DFT results

Ge4Se3S in Pm-3m was studied in DFT (PBE), where its speed of sound (longitudinal, polycrystalline) equals 4.772 km s⁻¹, its vt (polycrystal) equals 2.942 km s⁻¹ and its Debye temperature ΘD from the average sound velocity equals 344.4 K.